Computed values

Q: What does r2SCAN give for a Si dangling bond (backed by two Si and one Ge, a model of the Pb1 centre) with added Cl near the interface of SiO2/Si0.75Ge0.25(001) strained to Si (z = 1.0 Å into Si0.75Ge0.25, with z = 0 at interface 1) (remark: one site in one model; the site was built around H, so may be tight; a lower structure may be missing; its depth differs with its charge; not checked against measurements)?
A: The binding energy (positive if bound) relative to a free Cl atom (charge 0 before and after) is 3.20 eV, the binding energy (positive if bound) relative to a free Cl atom (Fermi level at the VBM of Si0.75Ge0.25) is 3.20 eV, the binding energy (positive if bound) relative to a free Cl atom (Fermi level at mid-gap of Si0.75Ge0.25) is 3.20 eV and the binding energy (positive if bound) relative to a free Cl atom (Fermi level at the CBM of Si0.75Ge0.25) is 3.19 eV.

Q: What does r2SCAN give for a •Si≡C3 center with Cl added close to the interface of Al2O3 with (0001)-oriented 4H-SiC (0.9 Å into the 4H-SiC from its (0001) silicon-face interface with Al2O3 (interface 1)) (remark: one site in one model; the site was built around H, so may be tight; a lower structure may be missing; the passivant also bonds to other atoms; not checked against measurements)?
A: The binding energy (positive if bound) relative to a free Cl atom (charge 0 before and after) is 4.41 eV, the binding energy (positive if bound) relative to a free Cl atom (Fermi level at the VBM of 4H-SiC) is 3.29 eV, the binding energy (positive if bound) relative to a free Cl atom (Fermi level at mid-gap of 4H-SiC) is 4.41 eV and the binding energy (positive if bound) relative to a free Cl atom (Fermi level at the CBM of 4H-SiC) is 3.95 eV.

Q: What does HISS give for an N vacancy plus Cl close to the interface between Si3N4 and a polar face of Al0.25Ga0.75N (1.2 Å into the a-Si3N4 layer from interface 1 with the (0001) metal face of Al0.25Ga0.75N) (remark: one site in one model; includes a wider rearrangement of the stack; not checked against measurements)?
A: The binding energy (positive if bound) relative to a free Cl atom (charge 0 before and after) is 1.65 eV and the binding energy (positive if bound) relative to a free Cl atom (Fermi level at the CBM of Al0.25Ga0.75N) is 0.68 eV.

Q: What does r2SCAN give for an O vacancy with added Cl near the interface of amorphous La2O3 on amorphous SiO2 (1.8 Å into the amorphous La2O3 from interface 1) (remark: one site in one model; the defect moves or rebonds away from this site; a lower structure may be missing; includes a wider rearrangement of the stack; not checked against measurements)?
A: The binding energy (positive if bound) relative to a free Cl atom (Fermi level at the VBM of amorphous La2O3) is 2.00 eV and the binding energy (positive if bound) relative to a free Cl atom (Fermi level at mid-gap of amorphous La2O3) is 3.86 eV.

Q: What does HSE06 give for an O vacancy with added Cl near the interface of amorphous ZrO2 on amorphous Al2O3 (0.1 Å into the amorphous Al2O3 from interface 1) (remark: one site in one model; includes a wider rearrangement of the stack; a lower structure may be missing; not checked against measurements)?
A: The binding energy (positive if bound) relative to a free Cl atom (Fermi level at the VBM of amorphous ZrO2) is -0.52 eV and the binding energy (positive if bound) relative to a free Cl atom (Fermi level at mid-gap of amorphous ZrO2) is 2.01 eV.